r2SCAN with semicore states predicts that an In atom (bonded to 5 O at 2.08 to 2.19 Å) in amorphous InGaZnO₄ generated with a cooling rate of 3 K/ps (melt-quench model no. 2, without defects) (remark: such values missed their lab check, which had only other elements; a learned potential made the glass) has a ¹¹⁵In quadrupolar coupling constant C_Q of -151 MHz.